GGA-PBE run on Co1 S1 Sb1 [P2_13] finished: calculated width of the largest electronic gap close to EF = 0.523 eV, calculated energy gap between occupied and unoccupied states = 0.523 eV [observed: Co1 S1 Sb1 (pararammelsbergite type, Pbca): band gap = 0.5 eV (thermal gap, from data above 600 K, resistivity vs temperature)]
LAK run on Mo1 Na4 O8 W1 [F-43m] finished: reciprocal of the direction-averaged inverse hole effective mass = 8.228 m₀, ΔH_mix relative to Na2MoO4 (Fd-3m) and Na2WO4 (Fd-3m) = -0.071 meV atom⁻¹
GGA-PBEsol run on zeta-Nb4C3 finished: DOS near EF (about ±0.2 eV) = 0.388 states/eV per atom
rev-vdW-DF2 run on CdI2-type FeCl2, freestanding sheet, 2 layers finished: DOS near EF (about ±0.2 eV) = 0.803 states/eV per atom, spin polarization near the Fermi level = -100 %, max. atomic spin moment ms = 3.498 μB
PET-OMAD-S+D3(BJ) (machine-learned potential) run on Bi2Sb2STeSe4 [Pm] finished: K0 = 44 GPa
GGA-PBE run on Al1 Ga1 In1 P3 [Imm2] finished: K0 = 72 GPa
GGA-PBE run on Ge [P-3m1], under -2% of biaxial strain in the (0001) plane finished: lattice parameter a = 3.983 Å, lattice constant c = 6.752 Å
GGA-PBE run on Ga2 S1 Sb2 Se1 Te4 [Imm2] (remark: doubtful: it includes the strain energy of another functional's geometry) finished: ΔH_mix relative to GaSbSeTe2 (Imm2) and GaSbSTe2 (Imm2) = -7.360 meV atom⁻¹
GGA-PBEsol run on Ba2 Co1 O4 [Pnma], neutral O self-interstitial (O_i), 28-atom cell, from the pure elements (remark: not the ground state) finished: formation energy E_f = 0.29 eV
HSE06@PBE run on N4 Si3, (0001) surface slab, about 7 Å thick, with P for the outermost N finished: calculated minimum vertical band gap = 3.041 eV
SCAN run on H4 Li2 Pd1 (101) surface [I4/mmm], 3.7 Å film finished: CBM depth below vacuum = 2.98 eV
rev-vdW-DF2 run on TaNbS3Se [P3m1], neutral C interstitial, 24-atom cell, from the pure elements finished: formation energy E_f = 3.08 eV